DFT results

| Crystal | Space group | Case | Method | Volume [Å³ per atom] |
|---|---|---|---|---|
| orthorhombic aluminum niobium oxide AlNbO$_{4}$ | Imm2 | +2% biaxial strain in the (001) plane | PBE | 17.1 |